Within r²SCAN, trigonal Na2LaFe3O9 in No. 164 is found to have a ΔEf of -1.9 eV/atom.
orthorhombic Lu7Pt4Ge6 in No. 69 was studied in r²SCAN, where its ΔEf equals -1.0 eV/atom.